Q: What does r2SCAN meta-GGA give for Sr2Cu6Zn3 [R-3c]?
A: The magnitude of CQ(Cu) is 21.3 MHz, the highest-frequency Cu NQR line is 11.6 MHz, the EFG Vzz (Zn) is 3.84 ×10²¹ V/m², the EFG asymmetry (Zn) is 0.85, the magnitude of CQ(Zn) is 11.3 MHz and the highest-frequency Zn NQR line is 3.07 MHz.

Q: What does r2SCAN meta-GGA give for Nb5Ru6Ge [Immm]?
A: The average interband contribution to Im(ε) in the 800–2500 nm range is 41.